DFT results

According to vdW-DF-cx, HgPdSe2 (space group C2/m) has an enthalpy of formation of -0.22 eV atom⁻¹. At the r2SCAN+U level, Ni5In2Si4O16 (space group C2/m) shows a density of 5.43 g/cm³ and a decomposition energy ΔE_d (compound minus competing phases) of 77 meV per atom. According to HSE06, ordered MgBeTe0.5Se1.5 (space group C2) has an enthalpy of formation of -1.02 eV atom⁻¹. At the HSE06 level, MgO7S2 (space group Cm) shows a calculated energy band gap of 7.23 eV. At the r2SCAN level, YCoH6 (space group R-3m) shows a calculated energy band gap of 1.90 eV. At the PET-MAD, harmonic (on a structure that the potential relaxed and DFT didn't) level, CuNaSe (space group P4/nmm) (element: Cu) shows a wavenumber of the lowest-lying q = 0 optical phonon computed with an ML potential (negative for an unstable mode) of 66 cm⁻¹, a maximum phonon frequency at Γ from a machine-learned interatomic potential (no NAC) of 184 cm⁻¹, a lowest phonon frequency at cell-doubling wavevectors from a machine-learning potential (negative if imaginary) of 33 cm⁻¹, a wavenumber of the largest imaginary mode from a machine-learned force field (written as negative, 0 if absent) of 0 cm⁻¹, an upper limit of the phonon spectrum predicted by an ML potential of 207 cm⁻¹ and a ⟨ω_ph⟩ (ML potential) of 127 cm⁻¹. At the r2SCAN level, FeGeNi (space group Cmcm) shows a maximum local moment m_max of 2.79 Bohr magnetons, a spontaneous magnetization of 0.00 T, a magnitude of the spin polarisation P at the Fermi energy of 0.0 % and a ferromagnetic stabilization energy relative to the lowest competing magnetic order of -50 meV per magnetic atom. At the PBE level, O3-NaO2Sc shows a bulk modulus B of 104 GPa.